DFT results

[transition-state theory on PBEsol] a single W adatom at a B step (with a triangular microfacet) of Ru(0001) (remark: the same calculation in r2SCAN+rVV10 missed its lab check on barriers; the adatom is metastable, as it's lower once it enters or rearranges the surface; the prefactor is assumed, and may be tenfold off): rate per path of descending the step by exchange (25 °C) = 3600 s⁻¹, rate per path of descending the step by exchange (100 °C) = 210000 s⁻¹, rate per path of descending the step by exchange (250 °C) = 2.2e+07 s⁻¹, rate per path of descending the step by exchange (400 °C) = 3e+08 s⁻¹
[HSE06] α-Al2O3 (R-3c), Ga on Al's site next to Y on Al's site, charge -1, spin 1/2, about C1 symmetry, nucleus: O with 3 Al at 1.84 to 1.94 Å and 1 Ga at 1.94 Å, 1.94 Å from the atom with the most spin (remark: this charge is never the stable one): net p spin on the atom (in its PAW sphere) = 0.054 electrons
[r2SCAN] MoP (P6̄m2), WC-type phase, under pure shear stress on (0001) along [21̄1̄0] (remark: past the first instability in r2SCAN): distance between the Mo-P neighbours that the load stretches most (at 24.5% shear strain) = 2.804 Å, distance between the Mo-P neighbours that the load stretches most (at 28% shear strain) = 2.863 Å, distance between the Mo-P neighbours that the load stretches most (at 31.5% shear strain) = 2.924 Å
[PBEsol + non-self-consistent spin-orbit coupling on rescaled r2SCAN geometries] Al₃Hf (I4/mmm), isolated [110] nanowire with a diameter of 0.79 nm, made, D0₂₂ phase, 16 atoms per 1D unit cell, Al₁₂Hf₄ (remark: run without spin, though it may be magnetic): density of states at the Fermi level (broadened, with the Fermi level inside its gap) = 0.403 states/(eV atom)
[B3LYP-D4/C-PCM] H₃PO₄-mediated Si–Ge bond hydrolysis in SiH(GeH₃)(OH)–GeH₃ (SiGe cluster model) in water, extra explicit H2O: 3, etchant: 1 mol/L, pathway: direct, no adduct (remark: this method missed its lab check; ωB97M-V's barriers for Ge and SiGe are far above those from measured etch rates): Gibbs energy rise at 25 °C (between the two points that set ωB97M-V's barrier) = 101.2 kJ/mol
[PBEsol on HSE06 geometries] rutile (TiO₂), Ir replacing Ti, charge +2, spin 3/2, about D2h symmetry, nucleus: Ti with 6 O at 1.93 to 2.06 Å, 3.63 Å from the atom with the most spin, mean of 4 alike: net spin on the atom (in its Voronoi cell) = 0.007 electrons
[HSE06] B1 MgO, Au replacing Mg, net spin moment: 0 μB for charge +3, 1 μB for charge +2 (remark: such energies were too low in their lab check): vertical emission energy if radiative (electron capture at charge +3) = 4.17 eV, vertical photoionization energy (hole release from charge +3) = 2.37 eV
[HISS] V_O–2H complex near the interface of m-HfO₂(001) on a-SiO₂, distance to interface 1 = 5.9 Å, in m-HfO₂ (remark: one site in one model; a metastable level in HSE06; the passivant doesn't stay bonded at the defect; its depth differs with its charge; the same calculation in HSE06 missed its lab check): transition level above valence band of monoclinic HfO2 (+3/+2) = 0.45 eV
[r2SCAN on r2SCAN+rVV10 geometries] bare m-ZrO₂(1̄11) surface, Cl atom (bonded to Al, and to Zr of the surface; one of 2 alike) of intact adsorbed AlCl3, surface concentration Γ = 0.75 nm⁻² (remark: at best metastable, as a reacted form is lower): Bader charge of Cl (ground state) = -0.78 e, Bader charge of Cl (with the core hole, counting its charge) = 0.00 e, adsorbate's gain of Bader electrons with the core hole (which overstates the charge transfer) = 0.16
[rev-vdW-DF2] SiH₃Cl/C54-TiSi₂(111) (Si termination, N(CH₃)₂ precoverage 3.7 nm⁻²), 1.36 nm² surface supercell (remark: an adsorbed state may be short-lived; it may split as it lands): Si-H bond length within the adsorbate = 1.49 Å, Si-Cl bond length within the adsorbate = 2.08 Å
[HISS] CuAu-I ordered In₀.₅Ga₀.₅As, Ru replacing Ga, net spin moment: 0 μB for charge +1, 1 μB for charge 0 (remark: such barriers missed their lab check, and real ones can be far lower): Marcus capture barrier (electron capture at charge +1) = 0.08 eV, classical capture barrier from the configuration-coordinate curves (hole capture at charge 0) = 0.04 eV, Marcus capture barrier (hole capture at charge 0) = 0.04 eV
[HSE06] monoclinic HfO2 (P21/c), Lu on Hf's site next to Sc on Hf's site, in its lowest form at each charge (remark: the pair may not be bound; not checked against measurements): lowest principal value of the elastic dipole (positive if it expands the crystal) (charge -2, Fermi level at the valence band top) = 3.8 eV, middle principal value of the elastic dipole (positive if it expands the crystal) (charge -2, Fermi level at the valence band top) = 6.3 eV, highest principal value of the elastic dipole (positive if it expands the crystal) (charge -2, Fermi level at the valence band top) = 14.5 eV
[r2SCAN ΔSCF on r2SCAN+rVV10 geometries] fluorinated wurtzite-phase ZnO(101̄0) carrying 11.9 F/nm², surface O atom (bonded to H and 2 Zn; 1.8 Å below the adsorbate-free surface's top heavy atom) beside reacted HCl (split into Cl (on Zn) and H (on O)), surface concentration Γ = 0.75 nm⁻² (remark: its lab check passed, but had no case like this; the surface is metastable, as it has a lower form; other products may be lower): core-level O 1s binding energy (from the vacuum level of the adsorbate-free surface, calibrated to one measured line) = 539.13 eV, core-level O 1s binding-energy shift (relative to the substrate's own line) = 1.96 eV, initial-state part of the O 1s shift (relative to the substrate's own line) = 0.77 eV, final-state (screening) part of the O 1s shift (relative to the substrate's own line) = 1.19 eV
[PBE0-D3(BJ)//ωB97X-D3(BJ)] product-side complex on the gas-phase ligand-exchange pathway from PtCl₂(CO)₂ + Ga(CH₃)₃ to Pt(CH₃)Cl(CO)₂ + Ga(CH₃)₂Cl, multiplicity: singlet (remark: not checked against measurements): enthalpy at 298 K relative to the separated reactants = -141.7 kJ/mol
[r2SCAN+rVV10] wurtzite Al₀.₆₇Sc₀.₃₃N(0001) thin-film capacitor with its top and bottom Mo(110) electrodes shorted together, 8 cation planes thick, ordered alloy with zigzag chains of the rarer cation, bcc Mo strained to fit the film, single domain, with Ti in place of the metal of the electrode's first plane at its top interface, polarized away from the top interface, planes counted from the interface that the polarization points away from (remark: not checked against measurements): out-of-plane polar cation-anion offset in cation plane 1 = 0.61 Å, out-of-plane polar cation-anion offset in cation plane 2 = 0.53 Å, out-of-plane polar cation-anion offset in cation plane 3 = 0.53 Å, out-of-plane polar cation-anion offset in cation plane 4 = 0.54 Å, out-of-plane polar cation-anion offset in cation plane 5 = 0.54 Å, out-of-plane polar cation-anion offset in cation plane 6 = 0.53 Å
[RPBE+D4] B_Si at the coincidence interface of Pnma NiSi(010) with a graphene bilayer, 1.13 nm² per solute atom, 4:21 coincidence of surface unit cells, 12.6° in-plane rotation, strain in graphene of 2.4% and 1% (remark: not checked against measurements; an idealized interface, with no sites tried inside the graphene): segregation energy from a substitutional site in bulk NiSi (negative if bound) (most stable site) = -0.51 eV
[HSE06-D3(BJ)//r2SCAN+rVV10 with a ωB97M-V cluster correction] Si(100)-(2×1):H with one H per dimer atom, etch step (*Si)2(*SiH)Si• + CCl4(g) → (*Si)2(*SiH)SiCl + CCl3(g) (the dangling bond taking Cl from CCl4), 1.18 nm² supercell (remark: r2SCAN+rVV10 missed its lab check on barriers; no saddle was found; semilocal DFT tends to lower or remove radicals' barriers; the barrier from the intact adsorbed state is unknown): overall barrier (largest rise from any state to a later one, desorption included) = 0.26 eV
[RPBE//rev-vdW-DF2] CH₃CH₂OH* → CH₃CHOH* + H* on Ir(111) already carrying 2.9 × 10¹⁴ CH₂CHCH₂/cm², 1.03 nm² surface supercell: reverse activation barrier from the separately adsorbed products = 0.85 eV
[HSE06 ΔSCF on r2SCAN geometries] indium zinc oxide (amorphous, 1 In per 5 Zn), O atom (neighbours Zn at 1.88 Å (which has 4 O), Zn at 2.00 Å (4 O), In at 2.03 Å (5 O); 2.5 Å from the defect) at interstitial H (charge -1; as H on metal; nearest metals Zn at 1.7 Å, Zn at 1.7 Å, Zn at 2.1 Å, Zn at 2.6 Å and In at 3.1 Å) (remark: not checked against measurements; a learned potential made the glass; usually not the lowest form at this charge; without the cell's charged background, about 0.2 eV higher per unit of positive charge): core-level O 1s binding-energy shift (relative to its element's mean in the defect-free film) = -0.99 eV
[r2SCAN] interstitial O near the interface of HfO₂/SiO₂ on Si(001), 0.9 Å into the amorphous HfO2 from interface 2, the first interface of SiO2 with HfO2, bonded to 1 Hf + 1 O + 1 Si at charge 0, bonded to 1 Hf + 2 Si at charge -2 (remark: one site in one model; one charge is only metastable; includes a wider rearrangement of the stack; the defect moves or rebonds away from this site; not converged with the cell's size; its depth differs with its charge; the same calculation in HSE06 missed its lab check): transition level above valence band of Si (0/-1) = -0.84 eV, transition level above valence band of Si (0/-2) = -1.37 eV, transition level above valence band of Si (-1/-2) = -1.91 eV
[HISS] regular Si-Si bond with added H and F near the interface of SiO2 on Si0.75Ge0.25(001) strained to Si, depth in Si₀.₇₅Ge₀.₂₅ = 1.6 Å, relative to interface 1 (remark: one site in one model; the passivant doesn't stay bonded at the defect; the defect moves or rebonds away from this site; not checked against measurements): binding energy (positive if bound) relative to a free H atom and a free F atom (charge +2 before and after) = 6.96 eV
[HISS] wurtzite GaN, O–vacancy defect pair (O(N)–V(N)), net spin moment: 1 μB for charge +1, 0 μB for charge 0 (remark: such values missed their lab check): emission width at 0 K (hole capture at charge 0) = 0.42 eV
[r2SCAN+rVV10] (001)-oriented ferroelectric PbZr₀.₅Ti₀.₅O₃ film (P4mm) sandwiched between short-circuited rhodium-terminated RhAl(001) electrodes, 16 cation planes thick, ending in (Zr,Ti)O2 below and PbO above, ordered alloy, CsCl-type RhAl strained to fit the film, abrupt single-domain model, polarized toward the top interface, at the interface that the polarization points away from (remark: not checked against measurements; the electrode is strained by up to 5.2%): areal density of contacts from the film's O to the electrode's Rh = 12.6 per nm², shortest length of contacts from the film's O to the electrode's Rh = 2.05 Å, mean length of contacts from the film's O to the electrode's Rh = 2.05 Å, areal density of contacts from the film's Zr to the electrode's Rh = 12.6 per nm², shortest length of contacts from the film's Zr to the electrode's Rh = 3.09 Å, mean length of contacts from the film's Zr to the electrode's Rh = 3.10 Å
[PBEsol + Kubo-Greenwood] amorphous phase of Ta₄₈N₁₂O₄₀, quenched from the melt, no thermal motion (remark: the same calculation in r2SCAN missed its lab check on glasses; the true value may be far higher, owing to localization; not fully relaxed; a learned potential made the glass): residual resistivity = 549 μΩ cm
[PW6B95-D3(BJ)//ωB97X-D3(BJ) (ωB97X-V for some structures)] homogeneous gas reaction in which Ru(C₆H₆) oxidatively adds HBr to afford RuH(C₆H₆)Br (remark: the same calculation in ωB97M-V missed its lab check on transition metals' reaction enthalpies): reaction enthalpy at 298 K = -240.3 kJ/mol
[optB88-vdW//rev-vdW-DF2] reaction Al(CH3)* → Al* + CH3* on Al/Rh-terminated RhAl(110) precovered with 15.8 Al per nm², 1.01 nm² surface supercell (remark: this method puts whole depositions too far uphill; the surface itself rearranges): reaction energy (each species adsorbed separately) = 0.23 eV
[harmonic transition-state theory on r2SCAN+rVV10//rev-vdW-DF2] the reaction C2H6* → C2H5* + H* on Al/Cu-terminated θ-CuAl2(101) (remark: the same calculation in rev-vdW-DF2 missed its lab check on barriers): log10 of the forward rate constant in s⁻¹ (200 °C) = -2.6, log10 of the forward rate constant in s⁻¹ (300 °C) = -0.2, log10 of the forward rate constant in s⁻¹ (400 °C) = 1.5, log10 of the backward rate constant in s⁻¹ (300 °C, per site at unit coverages) = -0.1, log10 of the reaction probability per collision from the gas (300 °C) = -12.3
[PBEsol + non-self-consistent spin-orbit coupling on rescaled r2SCAN geometries] OsAl (Pm3̄m), freestanding (110) thin film (t = 2.33 nm), number of atomic layers: 11, T: 300 K, transport axis: [11̄0] (remark: not checked against measurements): ballistic conductance per width (Fermi level shifted by -0.2 eV) = 26.3 G₀/nm, ballistic conductance per width (Fermi level shifted by -0.1 eV) = 25.4 G₀/nm, ballistic conductance per width (Fermi level shifted by +0.1 eV) = 24.1 G₀/nm, ballistic conductance per width (Fermi level shifted by +0.2 eV) = 23.1 G₀/nm
[optB86b-vdW on r2SCAN geometries] TiSi (Pnma), Ca replacing Si, chemical potentials bounded by the elemental phases or spontaneous vacancy formation, competing compounds not considered (remark: not checked against measurements): solution energy (Ti-rich, Ca from bulk Ca) = 3.21 eV, solution energy (Si-rich, Ca from bulk Ca) = 4.76 eV
[DD-RSH-CAM] bixbyite Sc₂O₃, Mn replacing Sc, 8a site, CN = 6 (O), d_avg = 2.12 Å (remark: this charge state isn't settled): distance from the Mn atom to its nearest neighbour, O (charge -1) = 2.21 Å, displacement of the Mn atom from the lattice site (charge -1) = 0.00 Å
[HSE06//r2SCAN+rVV10] (112̄0) face of 4H-SiC, initially bare, after uptake of 3.7 F per square nanometre, reaction F(g) → F(surface), surface unit cell of 1.07 nm² (remark: r2SCAN+rVV10 missed its lab check on metals): mean reaction energy (from zero up to this coverage) = -5.28 eV
[r2SCAN] beta-Si₃N₄, vacancy–H defect pair (V(Si)–Hᵢ), net spin moment: 1 μB for charge 0, 0 μB for charge -1 (remark: such values missed their lab check): effective phonon energy (charge 0, along the 0/-1 configuration coordinate) = 60 meV, relaxation energy (charge -1, from the geometry of charge 0) = 0.76 eV, Huang Rhys factor (charge -1, from the geometry of charge 0) = 8.9, effective phonon energy (charge -1, along the 0/-1 configuration coordinate) = 76 meV, emission width at 0 K (electron capture at charge 0) = 0.64 eV